Simulation summary

* SmAg3In2 (R3m): DFT (r2SCAN) (remark: 4f moments left out) net spin moment 0.0 μB/atom